Computed values

1. surface decomposition of CH2N* to HCN* + H* on the Si termination of CoSi2(111): harmonic transition-state theory on RPBE//rev-vdW-DF2 log10 of the forward rate constant in s⁻¹ (200 °C) 0.4, log10 of the forward rate constant in s⁻¹ (300 °C) 2.6, log10 of the forward rate constant in s⁻¹ (400 °C) 4.1, log10 of the backward rate constant in s⁻¹ (300 °C, per site at unit coverages) 4.7
2. bare TiC(100), full inhibitor layer of butanethiol (bound by BuSH → C4H9S* + H*), 1.21 nm² cell, 2.5 molecules per nm²: r2SCAN+rVV10 (remark: this method missed its lab check on layers' densities and losses) mean reaction energy per molecule -1.45 eV, reaction energy of putting back the most weakly held molecule -1.24 eV
3. cubic Sc2O3 (Ia-3), Li_i migration, path: the lowest for long-range travel, charge +1: PBEsol (remark: not checked against measurements) migration barrier 0.51 eV
4. second intermediate in the aqueous oxidation of the Si-Si bond of Si(OSiH3)(SiH3)2-SiH3 (a cluster model of silicon under its native oxide) by HO2⁻, 3 further explicit waters, etchant at 1 mol/L, multistep oxidation; at this point: adduct: B3LYP-D4/C-PCM Si-Si distance (bond to the leaving group) 2.357 Å
5. aqueous conversion of [Fe(H2P2O7)(H2O)4]⁺ (octahedral, sextet, ligand bound by 2 phosphoryl O, protonated at phosphoryl O ×2) to [Fe(H2P2O7)(H2O)5]⁺ (octahedral, sextet, ligand bound by 1 phosphoryl O, protonated at phosphoryl O ×2), balanced by liquid water; ligand, in any protonation state: pyrophosphate: ωB97M-V/SMD//B3LYP-D4 with 12 explicit outer waters and a learned potential's vibrations (remark: not checked against measurements; unsure by about 10 kJ/mol) standard Gibbs energy change at 25 °C 1.0 kJ/mol
6. F⁻ attack on a GeF3-SnH3 cluster representing GeSn with Ge–Sn bond rupture in aqueous medium, 3 additional explicit H₂O, etchant at 1 mol L⁻¹, alternative pathway (associative) rather than the lowest found: PBE0-D3(BJ)/SMD//B3LYP-D4 (remark: this method missed its lab check; rough, as a constrained structure stands in for a saddle) Gibbs energy barrier at 25 °C (largest rise from the reactants or any minimum reached first) 115.5 kJ/mol
7. (001)Si/Si4O5N2 structure, Si atom (bonded to 1 H at 1.57 Å and 3 Si at 2.39 to 2.44 Å; bonded to the added H; 1.5 Å into the Si from the interface) at interstitial H (charge -1; 0.7 Å into the Si from the interface) in a stack: HSE06 (remark: one small model of the interface) intrinsic-atomic-orbital (IAO) charge of Si (ground state) -0.05 e
8. bare W(110) versus amorphous SiO2 with 4.1 OH per nm², initial uptake of bis(cyclopentadienyl)dimethylhafnium after the inhibitor aniline (100 Pa; a full layer wherever it stays), precursor at 10 Pa: transition-state theory on optB88-vdW//r2SCAN+rVV10 (no better than guessing on published processes) (remark: r2SCAN+rVV10 missed its lab check on sticking probabilities; first steps on ideal surfaces, not a film's selectivity; one patch of a glass that a learned potential made; the slab has a lower form; this approach missed its lab check on selectivity; uptake on W(110) is rough) log10 of the uptake rate on W(110) over that on SiO2 (150 °C) -4.5, log10 of the uptake rate on W(110) over that on SiO2 (250 °C) -5.2, log10 of the uptake rate on W(110) over that on SiO2 (350 °C) -5.6
9. intralayer Ti interstitial in free-standing monolayer 2H-MoS2: rev-vdW-DF2 (remark: the same atoms are lower as another defect; not checked against measurements) binding energy of the free neutral atom to the sheet (positive if bound) 1.82 eV
10. O-substituted wurtzite Al0.75Sc0.25N (anion-site fraction 6.25%) with compensating cation vacancies (cation-site fraction 2.08%), (0001) layer biaxially strained by -3%, one Al35Sc12N45O3 quasirandom cell, no configurational averaging: r2SCAN+rVV10 (remark: not checked against measurements) longitudinal sound speed along c at open circuit 10.00 km/s
11. gas-phase dissociative electron attachment e⁻ + RuCp(allyl)(CO) → RuCp(allyl)⁻ + CO: r2SCAN-D4//ωB97X-D3(BJ) (remark: not checked against measurements) thermochemical threshold energy at 0 K 1.66 eV
12. Pt(111), with a quarter layer of O in fcc hollows (2×2), surface Pt atom (bonded to O and 9 Pt; 1.1 Å below the surface's top heavy atom; one of 12 alike): r2SCAN+rVV10 bond length Pt-O 2.01 Å, shortest bond length Pt-Pt 2.67 Å, longest bond length Pt-Pt 2.88 Å
13. initially clean Si(100)-p(2×2) (asymmetric dimers) with 13.5 F/nm² added, recoil ejection of SiF3 from the surface, whole SiF3 group kicked along the outward surface normal, 1 Si–Si bond to the surface, group's Si atom 1.24 Å below the topmost atom, 1.18 nm² cell, 0 K: r2SCAN length of its Si-Si bond to the surface (before the kick) 2.32 Å, mean Si-F bond length within the group (before the kick) 1.58 Å, total Bader charge of the group (before the kick) -0.32 e
14. SiO2/Si3N4, Si atom (bonded to 4 N at 1.71 to 2.03 Å; 2.7 Å from the defect's centre; 2.1 Å into the amorphous Si3N4 from the interface) at an O vacancy (charge +2; 0.4 Å into the amorphous Si3N4 from the interface) in a stack: r2SCAN ΔSCF on HSE06 geometries (remark: atoms' shifts narrowly missed their lab check; one small model of the interface; the frozen core made Si's shifts 12% too large in test molecules) core-level Si 2p binding-energy shift (relative to the mean line inside the amorphous Si3N4 without the defect) 1.97 eV
15. monoclinic ZrO2, N interstitial (N_i), charge +2, spin 1/2, about C1 symmetry, nucleus: Zr with 7 O at 2.02 to 2.26 Å and 1 N at 2.61 Å, 2.61 Å from the atom with the most spin: HSE06 (remark: the isotropic part lacks core polarization) axial ⁹¹Zr hyperfine coupling b (A∥ = a + 2b) -0.97 MHz
16. the gas-phase dissociation CF2=CH⁻ → CF2 + CH⁻, parent molecule: 2,2-difluorovinyl radical: ωB97M-V//ωB97X-D3(BJ) (remark: not checked against measurements) dissociation energy at 0 K 5.53 eV
17. clean Ir(111), surface Ir atom (bonded to 9 Ir, and to N and Hf of the adsorbate; 0.2 Å above the adsorbate-free surface's top heavy atom; one of 2 alike) beside the adsorbed product of the step Hf(NMe2)4 → Hf(NMe2)3* + NMe2*, surface concentration Γ = 0.98 nm⁻²: RPBE ΔSCF on r2SCAN+rVV10 geometries (remark: its lab check passed, but had no case like this; the product may have lower forms) core-level Ir 4f7/2 binding energy (from the Fermi level, calibrated to one measured line) 60.62 eV, core-level Ir 4f7/2 binding-energy shift (relative to the substrate's own line) -0.19 eV
18. B-substituted Si3Ge (P-4m2, 2.08% of Ge atoms replaced, dopant density 2.5×10²⁰ cm⁻³), ordered alloy, neutral dopants in a periodic supercell, undoped r2SCAN lattice parameters, without SOC: r2SCAN (remark: not checked against measurements) shift of the valence band edge on doping (aligned at the host's cores) 0.025 eV, spectral weight kept by the valence band edge 99 %, share of the valence band edge on B 0.8 %, shift of the conduction band edge on doping (aligned at the host's cores) 0.025 eV, spectral weight kept by the conduction band edge 99 %, share of the conduction band edge on B 0.2 %
19. freestanding rutile-type TiO2 (P42/mnm) nanosheet with (100) faces and a thickness of 6 cation layers, 2×2 supercell, 3 H2O adsorbed on each surface per 54 Å² cell: r2SCAN+rVV10 (remark: not checked against measurements) mean bond length in cation layer 1 (counted from the surface, mean of both faces) 1.923 Å, mean bond length in cation layer 2 (counted from the surface, mean of both faces) 1.945 Å, mean bond length in cation layer 3 (counted from the surface, mean of both faces) 1.950 Å
20. wz-GaN with a cation-site Sc concentration of 8.33%, (0001)-oriented film at 0% epitaxial strain, biaxial, one Ga44Sc4N48 special quasirandom structure, uniform switching through the hexagonal layered (h-BN-type) phase: r2SCAN+rVV10 spontaneous polarization (half the charge switched along c) 130.4 μC/cm², mean travel of the anions relative to the cations 1.262 Å, effective charge of an anion over its travel -2.98 e
21. clean (100) surface of TiN, (benzene)(1,3-cyclohexadiene)ruthenium adsorbed on a full inhibitor layer of butanethiol (bound by BuSH → C4H9S* + ½ H2; 5.6 per nm²), less one molecule per cell,, 1.78 nm² periodic slab model: rev-vdW-DF2//r2SCAN+rVV10 (remark: not checked against measurements; the reference layer relaxed to a lower form) molecular adsorption energy (negative if bound) -0.55 eV
22. gaseous WBr2, name: tungsten dibromide: ωB97X-D3(BJ) harmonic wavenumber (mode 1 of 3 in ascending order) 41 cm-1, harmonic wavenumber (mode 2 of 3 in ascending order) 253 cm-1, harmonic wavenumber (mode 3 of 3 in ascending order) 293 cm-1
23. polar orthorhombic HfO2 (Pca21), Ta at the Hf position (Ta_Hf), M_tot = 1 μ_B at q = -4, M_tot = 0 μ_B at q = -5: HISS (remark: an unsure charge correction; such barriers missed their lab check, and real ones can be far lower) classical capture barrier from the configuration-coordinate curves (electron capture at charge -4) 0.04 eV, Marcus capture barrier (electron capture at charge -4) 0.04 eV
24. amorphous InGaZnO4 of low density (5.24 g/cm³), O atom (bonded to 2 Ga and 2 Zn; 3.57 Å from the defect) at interstitial H (charge +1; as a hydroxyl; nearest metals Zn at 2.4 Å, Zn at 2.5 Å, In at 2.7 Å, Ga at 3.5 Å and In at 3.6 Å): HSE06 on r2SCAN geometries (remark: such values missed their lab check; a learned potential made the glass) quadrupole coupling C_Q of ¹⁷O 2.11 MHz
25. Be-doped rock-salt MgO (2 Be replacing Mg in 16 formula units), epitaxial (111) film, in-plane biaxial strain of +1%, single quasirandom supercell with P1 symmetry, a ≤ b ≤ c in pseudocubic notation: PBEsol (remark: the same calculation in r2SCAN+rVV10 missed its lab check; r2SCAN+rVV10 missed a lab check of how strain shifts anatase's soft mode) soft-mode frequency along a 430 cm-1, soft-mode frequency along b 381 cm-1, soft-mode frequency along c 377 cm-1, soft-mode share of the ionic permittivity along a 0.09, soft-mode share of the ionic permittivity along b 0.11, soft-mode share of the ionic permittivity along c 0.23
26. amorphous In-Ga-Zn oxide (In:Ga:Zn = 2:1:1), O atom (bonded to 2 In and 2 Zn; 2.71 Å from the defect) at interstitial H (charge -1; as a hydroxyl; nearest metals Zn at 2.5 Å, Ga at 2.8 Å, In at 2.8 Å, In at 3.0 Å and In at 3.0 Å): HSE06 on r2SCAN geometries (remark: such values missed their lab check; a learned potential made the glass; it may ionize in a larger cell; metals trap two of the electrons, and in HSE06 such forms are almost never as stable as charge +1) quadrupole coupling C_Q of ¹⁷O -3.32 MHz
27. gas-phase dissociation GeMe3Et⁺ → GeMe3 + C2H5⁺: ωB97M-V//ωB97X-D3(BJ) (remark: not checked against measurements) dissociation energy at 0 K 2.76 eV
28. intermetallic Sr3Hg2 (P4/mbm), r2SCAN-relaxed structure: r2SCAN+SOC (remark: a lower, magnetic state may exist) product ρλ of resistivity and mean free path (constant mean free path, along a) 41.2 ×10⁻¹⁶ Ω m², product ρλ of resistivity and mean free path (constant mean free path, along c) 24.0 ×10⁻¹⁶ Ω m², product ρλ of resistivity and mean free path (constant mean free path, from the conductivity's mean over directions) 33.2 ×10⁻¹⁶ Ω m²
29. Rb2Zn5Sb4 (rubidium zinc antimonide) (Cmcm), r2SCAN-optimized geometry with lattice parameters b < a < c: r2SCAN+SOC (remark: without dispersion, so weakly bound layers or chains may lie too far apart; its Fermi surface is small, so slight doping could change this greatly; it has a gap, or nearly one, in some functional, so may be no metal) mean Fermi velocity 4.95 ×10⁵ m/s
30. Ir(PF3)2 adsorbed on Si-terminated IrSi(011) (axes b < a < c): rev-vdW-DF2 net Bader charge on the adsorbate -0.45 e, work function change on adsorption (one adsorbate per 1.57 nm²) 0.14 eV, highest harmonic wavenumber of the adsorbate 851 cm-1
31. Pd2Si (palladium silicide) (P-62m), Pd randomly substituted for Si, Si-site fraction 10%, overall site fraction 3.2/100: PBEsol (remark: many defects may have changed form on relaxing) shortest distance from Si to the nearest Si 3.05 Å, shortest distance from Si to the nearest Pd 2.28 Å, shortest distance from Pd to the nearest Pd 2.53 Å
32. Pt5SnP (platinum tin phosphide) (P4/mmm), r2SCAN-relaxed structure: LAK + Boltzmann transport with a constant mean free path (remark: the same calculation in r2SCAN missed its lab check; the lattice has imaginary phonons at 295 K in one or more functionals) apparent carrier density from the size of the mean Hall coefficient at 295 K 2.21 ×10²² cm⁻³, Hall mobility at 295 K per nm of mean free path 1.70 cm²/(V s)